Calculated properties

With r2SCAN+rVV10, we obtain for Ba5CrN5 [C2/m] (at 300 K) a median heat-carrier speed in the most thermally conductive direction of 1.9 km s⁻¹ and a median lifetime of heat-carrying phonons along the direction of highest thermal conductivity of 26 ps.
With r2SCAN+U, we obtain for MoP2O7 [Pa-3] a bulk modulus B of 119 GPa.
Calculations on LiAlB2O5 [C2/c] with DFT (r2SCAN) yield a Li rms displacement from equilibrium along a, ⟨u_a²⟩^(1/2), at 298 K of 0.140 Å, a root mean square displacement (RMSD) of Li along the crystallographic b axis at 298 K of 0.145 Å, a 298 K rms displacement ⟨u_c²⟩^(1/2) of lithium atoms of 0.115 Å, an Al rms displacement from equilibrium along a, ⟨u_a²⟩^(1/2), at 298 K of 0.094 Å, a root mean square displacement (RMSD) of Al along the crystallographic b axis at 298 K of 0.093 Å and a 298 K rms displacement ⟨u_c²⟩^(1/2) of aluminum atoms of 0.083 Å.
With r2SCAN + spin-orbit coupling, we obtain for hole transport in YAB (YAl3(BO3)4) (remark: The holes are so heavy that they may hop rather than move in bands, which the calculation assumes) an absolute Seebeck coefficient S(T = 600 K) at doping level N = 1e+18 cm⁻³ of 892 uV/K, an absolute Seebeck coefficient S(T = 600 K) at doping level N = 1e+19 cm⁻³ of 694 uV/K, an absolute Seebeck coefficient S(T = 600 K) at doping level N = 1e+20 cm⁻³ of 496 uV/K and an absolute Seebeck coefficient S(T = 600 K) at doping level N = 1e+21 cm⁻³ of 303 uV/K.